Calculated properties

compound  system  theory  remark  mean W-O bond length between added atoms and substrate [Å]
bcc W(100) after random deposition of 8.1 O atoms/nm² and subsequent annealing  averaged over 2 configurations, surface cell area 161 Å²  r2SCAN  the bare face reconstructs in this cell  1.99